Simulation summary

- cubic Ba₂GdCmO₆ in No. 225: DFT (r2SCAN) modulus of the Gd atomic spin moment with SO coupling 6.74 Bohr magnetons, absolute local spin moment on curium including SOC 4.82 Bohr magnetons
- CuAgGa2 in R3m: DFT (r2SCAN) worst-axis resistivity scaling figure of merit ρ_0 × λ 10.3 ×10⁻¹⁶ Ω m²
- rhombohedral Al₄CuNi₂ in No. 166: DFT (r2SCAN) (remark: metallic, and in good metals electrons carry most of the heat) B/G 2.13, longitudinal sound velocity 6.66 km/s, v_t 3.58 km/s, average elastic wave velocity v_m 4.00 km/s, Debye temperature T_D 503 K, κ_min 1.4 W/m·K
- orthorhombic Cl₅K₂Pr in No. 62: r2SCAN+rVV10 electron effective mass 3.40 m_e
- hexagonal EuHPZn in No. 186: hybrid DFT (HSE06) calculated minimum direct band gap 0.84 eV
- tetragonal Ge₂SnY₂ in No. 127: DFT (r2SCAN) plasma frequency ω_p 3.61 eV, √⟨v_F²⟩ 5.33 ×10⁵ m/s, ρλ 22.1 ×10⁻¹⁶ Ω m², minimum plasma frequency 3.31 eV, highest plasma frequency ω_p in any direction 3.74 eV, ρ_0λ along the best axis 21.3 ×10⁻¹⁶ Ω m²
- Li4ZnRuO6 in C2: DFT (r2SCAN) net spin moment 0.00 μ_B/atom
- orthorhombic GaPdSm in No. 62: DFT (r2SCAN) interband ε_2 at 0.5 eV 85, interband ε_2 at 0.75 eV 62, interband ε_2 at 1 eV 45, interband ε_2 at 1.25 eV 33, interband ε_2 at 1.5 eV 20, interband ε_2 at 2 eV 14
- trigonal F₃Y in No. 165: r2SCAN shifted to the HSE06 gap n_o(589 nm) 1.60, n_c(589 nm) 1.59; vs measured: F3Y (Pnma): refractive index 1.46 (at 2500 nm)
- monoclinic Ca₂Cl₈NaY in No. 10: r2SCAN+rVV10 E_hull 17 meV atom⁻¹, cohesive energy (E_coh) 4.35 eV/atom, theoretical density 2.43 g/cc
- monoclinic BrClCu in No. 8: hybrid DFT (HSE06) max abs(m) in Cu atomic spheres 0.60 Bohr magnetons, max abs(m) in Br atomic spheres 0.17 Bohr magnetons, max abs(m) in Cl atomic spheres 0.13 Bohr magnetons
- orthorhombic Al₁₀Ir₂La in No. 63, 193Ir Mössbauer spectrum: DFT (r2SCAN) Ir isomer shift relative to Ir metal 0.13 mm/s